First-principles data

Crystal & Space group & Functional & Result \\
\hline
Ga$_{2}$La$_{3}$Pd$_{4}$ & C2/m & r²SCAN & elastic constant (C11) 97.6 GPa; elastic constant (C12) 83.0 GPa; elastic constant (C13) 67.0 GPa; elastic constant (C22) 123 GPa; elastic constant (C23) 81.2 GPa; elastic constant (C33) 89.4 GPa \\
Pd$_{3}$Sr$_{2}$ & Immm & r²SCAN & elastic constant (C44) 17.6 GPa; elastic constant (C55) 14.1 GPa; elastic constant (C66) 40.5 GPa \\
ClO$_{2}$Ta & Cmcm & r2SCAN+rVV10 & elastic constant (C11) 431 GPa; elastic constant (C12) 8.0 GPa; elastic constant (C13) 45.8 GPa; elastic constant (C22) 37.8 GPa; elastic constant (C23) 23.5 GPa; elastic constant (C33) 271 GPa \\
AsAu$_{2}$BaSe$_{4}$ & I222 & r2SCAN+rVV10 & elastic constant (C11) 57.4 GPa; elastic constant (C12) 30.5 GPa; elastic constant (C13) 21.1 GPa; elastic constant (C22) 38.3 GPa; elastic constant (C23) 27.1 GPa; elastic constant (C33) 45.2 GPa \\
PtSnS & Pca21 & r²SCAN & elastic constant (C44) 57.4 GPa; elastic constant (C55) 56.0 GPa; elastic constant (C66) 58.6 GPa \\
C$_{2}$H$_{8}$Br$_{3}$CdN & P2$_{1}$/c & r2SCAN+rVV10 & elastic constant (C44) 8.4 GPa; elastic constant (C55) 6.0 GPa; elastic constant (C66) 5.9 GPa; elastic constant (C15) 1.5 GPa; elastic constant (C25) 0.4 GPa; elastic constant (C35) -4.6 GPa \\
LaIrCuGa2 & P4/nmm & r²SCAN & elastic constant (C11) 191 GPa; elastic constant (C12) 62.0 GPa; elastic constant (C13) 80.6 GPa; elastic constant (C33) 142 GPa; elastic constant (C44) 54.3 GPa; elastic constant (C66) 51.5 GPa \\
Y2MgIn3 & Fmmm & r²SCAN & elastic constant (C11) 92.6 GPa; elastic constant (C12) 35.7 GPa; elastic constant (C13) 36.7 GPa; elastic constant (C22) 124 GPa; elastic constant (C23) 38.1 GPa; elastic constant (C33) 125 GPa \\
HfZr2Se4 & C2/m & r²SCAN & elastic constant (C11) 128 GPa; elastic constant (C12) 49.9 GPa; elastic constant (C13) 51.3 GPa; elastic constant (C22) 141 GPa; elastic constant (C23) 56.5 GPa; elastic constant (C33) 140 GPa \\
Ca$_{5}$Ge$_{3}$O$_{11}$ & P-1 & r²SCAN & elastic constant (C44) 25.2 GPa; elastic constant (C55) 34.0 GPa; elastic constant (C66) 46.5 GPa; elastic constant (C14) -10.1 GPa; elastic constant (C15) -2.6 GPa; elastic constant (C16) 11.2 GPa \\
Ba$_{2}$S$_{3}$Sb & Immm & r2SCAN+rVV10 & elastic constant (C44) 26.7 GPa; elastic constant (C55) 11.4 GPa; elastic constant (C66) 21.3 GPa \\
CoGa2S4 & I-4 & r²SCAN & elastic constant (C16) 0.1 GPa \\